DFT results

Pt2Ga2Al (space group P-3m1), (11-20) surface, 12.7 Å film / r2SCAN meta-GGA / density of states within about 0.2 eV of the Fermi level: 0.286 states/eV per atom
V2PdAgS4 (space group P-3m1), (11-20) surface, 6.2 Å film / r2SCAN+rVV10 / density of states within about 0.2 eV of the Fermi level: 0.392 states/eV per atom
Sc4Co (space group #87) / DFT-LDA / density of states within about 0.2 eV of the Fermi level: 1.234 states/eV per atom / shear modulus (Hill average): 30.15 GPa / Young's modulus (Hill average): 79.83 GPa / elastic constant C11: 100.5 GPa / elastic constant C12: 54.87 GPa / elastic constant C13: 58.44 GPa
Sc5Co2In4 (space group #55), (100) face, 11.2 Å film / SG4 / density of states within about 0.2 eV of the Fermi level: 0.713 states/eV per atom
MoReS2Te2 (space group #44), (110) face, 5.0 Å film / r2SCAN meta-GGA / density of states within about 0.2 eV of the Fermi level: 0.356 states/eV per atom
Sc3ZnAl3Ge2 (space group #189), (10-10) face, 5.9 Å film / HISS / density of states within about 0.2 eV of the Fermi level: 0.277 states/eV per atom
BaRhIn2, (001) surface slab, about 8 Å thick, with Mg for the outermost In / SCAN+rVV10 / density of states within about 0.2 eV of the Fermi level: 0.539 states/eV per atom
CaSc2In3 (space group #123), (101) face, 13.6 Å film / DFT (PBEsol) / density of states within about 0.2 eV of the Fermi level: 0.785 states/eV per atom
Nb6CN2, (10-10) film, about 9 Å thick (on the ordered crystal's own axes), with Ti for the outermost Nb / r2SCAN meta-GGA / density of states within about 0.2 eV of the Fermi level: 0.447 states/eV per atom
KZrTe2, (11-20) surface slab, about 8 Å thick (on the ordered crystal's own axes), with Na for the outermost K / vdW-DF-C09 / density of states within about 0.2 eV of the Fermi level: 0.589 states/eV per atom
AgInBi (space group #216) / HSE06 hybrid DFT (remark: doubtful) / density of states within about 0.2 eV of the Fermi level: 0.526 states/eV per atom / mean Fermi velocity: 9.167 10⁵ m/s
ordered Hf0.5Zr0.5SeTe (space group #6), 2D sheet, 2 layers / rVV10 / density of states within about 0.2 eV of the Fermi level: 0.183 states/eV per atom
TaSn4S5Se5 (space group #8), 2D sheet, 2 layers / r2SCAN+D3(BJ) / density of states within about 0.2 eV of the Fermi level: 0.111 states/eV per atom
Sr2CuGe2 (space group C2/m) / DFT (PBEsol) / density of states within about 0.2 eV of the Fermi level: 0.488 states/eV per atom / shear modulus (Hill average): 28.46 GPa / Young's modulus (Hill average): 71.07 GPa / Poisson's ratio (Hill average): 0.249 / longitudinal speed of sound in a polycrystal: 4.044 km/s / transverse speed of sound in a polycrystal: 2.339 km/s
Ti2GeN (space group #166), (11-20) face, 7.5 Å film / DFT (PBEsol) / density of states within about 0.2 eV of the Fermi level: 0.695 states/eV per atom
Na2IrO4 (space group C2/m) / r2SCAN meta-GGA / density of states within about 0.2 eV of the Fermi level: 0.493 states/eV per atom / spin polarisation near the Fermi level: 99.66 % / largest spin moment on one atom: 0.523 μB